Simulation summary

At the HISS level, interstitial O in amorphous In-Ga-Zn oxide (In:Ga:Zn = 1:3:6) (at a site where it rests at charge 0 as a peroxide ion, with O bonded to Ga at 1.94 Å, Ga at 1.97 Å, Zn at 2.35 Å, and O bonded to Zn at 2.06 Å, Zn at 2.32 Å, Zn at 2.49 Å) (remark: a learned potential made the glass; not checked against measurements, and a related check on crystals missed; a single hole may be bound too weakly; one site in one model; a lower form of another sort isn't counted) shows a defect correlation energy U_eff of -0.64 eV. At the HSE06 level, interstitial oxygen near the 4H-SiC(1-100)/SiO2 interface (located 0.1 Å inside the amorphous SiO2 layer from interface 2, coordinated by 1 C + 2 Si at charge +2 and by 2 Si at charge -2) (remark: one site in one model; its rebonding leaves an atom further out short of a bond; its depth differs with its charge; this method missed its lab check) shows an effective correlation energy U for defect charge q = 0 of 2.43 eV and an effective correlation energy U for defect charge q = -1 of -1.25 eV. According to TASK, an N vacancy near the interface of SiO2 on the polar faces of GaN (0.7 Å into GaN from interface 2, N-face GaN (000-1) / SiO2, mixed 3 Ga, 1 Si coordination) (remark: one site in one model; the defect moves or rebonds away from this site; includes a wider rearrangement of the stack; the same calculation in HSE06 missed its lab check) has an effective correlation energy U for defect charge q = +2 of -2.02 eV. At the HSE06+D3(BJ) level, an O vacancy near the interface of amorphous Al2O3 on monolayer WSe2 (1.7 Å deep in the a-Al2O3 layer measured from interface 1, bonded to 3 Al) (remark: one site in one model; not converged with the cell's size; a lower structure may be missing; this method missed its lab check) shows an effective correlation energy U for defect charge q = +1 of -0.45 eV. According to HSE06, substitutional W_Si near the interface of SiO2 on a Si3N4 substrate (layer: amorphous SiO2, distance from interface 2: 1.2 Å, bonded atoms: 1 N + 3 O) (remark: one site in one model; includes a wider rearrangement of the stack; this method missed its lab check) has an effective correlation energy U for defect charge q = 0 of 1.75 eV. At the TASK level, interstitial H near the Si(110)/SiO2 interface (on the a-SiO2 side, 4.4 Å from interface 1, bonds: 1 O at charge +1, 1 Si at charge -1) (remark: one site in one model; its rebonding leaves an atom further out short of a bond; its depth differs with its charge; the same calculation in HSE06 missed its lab check) shows an effective correlation energy U for defect charge q = 0 of -1.55 eV. According to HSE06, carbon substituting for hafnium near the interface of amorphous HfO2 on amorphous SiO2 (0.1 Å deep in the a-SiO2 layer measured from interface 2, bonded to 7 O) (remark: one site in one model; includes a wider rearrangement of the stack; not converged with the cell's size; this method missed its lab check) has an effective correlation energy U for defect charge q = 0 of 4.00 eV, an effective correlation energy U for defect charge q = -1 of -1.89 eV, an effective correlation energy U for defect charge q = -2 of 2.51 eV and an effective correlation energy U for defect charge q = -3 of -1.08 eV. According to HSE06, a near-interfacial As vacancy in the Al2O3/GaAs(001) heterostructure (Ga-terminated substrate) (at 4.7 Å into GaAs off interface 1, the cation-terminated GaAs (001) upper face bordering Al2O3, with bonds to 4 Ga) (remark: one site in one model; the defect moves or rebonds away from this site; this method missed its lab check) has an effective correlation energy U for defect charge q = -1 of 0.48 eV and an effective correlation energy U for defect charge q = -2 of -0.44 eV. At the HISS level, Ga on Si's site near the interface of amorphous SiO2 on amorphous InGaZnO4 (model 2) (2.8 Å deep in the a-SiO2 layer measured from interface 1, bonded to 4 O) (remark: one site in one model; involves a charge at which the stack's own anions bond to each other; the same calculation in HSE06 missed its lab check) shows an effective correlation energy U for defect charge q = 0 of -0.22 eV. At the HSE06 level, interstitial O in amorphous Ga-Zn oxide (Ga:Zn = 1:2) (at a site where it rests at charge 0 as a peroxide ion, with O bonded to Zn at 1.96 Å, Ga at 1.98 Å, and O bonded to Ga at 1.89 Å, Zn at 2.08 Å) (remark: a learned potential made the glass; not checked against measurements, and a related check on crystals missed; a single hole may be bound too weakly; one site in one model) shows a defect correlation energy U_eff of -0.30 eV. According to TASK, an O vacancy near the interface of HfO2/SiO2 on Si(001) (model 2) (3.1 Å into the amorphous HfO2 from interface 3, the second interface of SiO2 with HfO2, at a site bonded to 3 Hf) (remark: one site in one model; a nearby site is lower; a lower state of another sort isn't counted; includes a wider rearrangement of the stack; not converged with the cell's size; a lower structure may be missing; the same calculation in HSE06 missed its lab check) has an effective correlation energy U for defect charge q = +1 of -0.31 eV. At the HSE06 level, an In vacancy near the interface of pseudomorphic In0.5Ga0.5As on InP(001) (5.1 Å into the In0.5Ga0.5As from interface 1, at a site bonded to 4 As) (remark: one site in one model; the defect moves or rebonds away from this site; this method missed its lab check) shows an effective correlation energy U for defect charge q = -1 of 0.03 eV. According to r²SCAN, interstitial carbon near the interface between amorphous Al2O3 and the underlying amorphous InGaZn4O7 (d = 1.8 Å into a-InGaZn4O7 (interface 1), coordination 3 O for charge +4 and 1 O + 2 Zn for charge 0) (remark: one site in one model; not converged with the cell's size; its depth differs with its charge; the same calculation in HSE06 missed its lab check) has an effective correlation energy U for defect charge q = +3 of -1.57 eV and an effective correlation energy U for defect charge q = +2 of 2.19 eV. At the HISS level, interstitial O near the interface of Al2O3 on cation-terminated In0.5Ga0.5As(001) (6.0 Å into the In0.5Ga0.5As from interface 2, the lower cation-terminated (001) face of In0.5Ga0.5As against Al2O3, bonded to 1 As + 1 Ga + 1 In at charge +2, bonded to 2 Ga + 2 In at charge -2) (remark: one site in one model; its depth differs with its charge; the same calculation in HSE06 missed its lab check) shows an effective correlation energy U for defect charge q = +1 of -0.40 eV.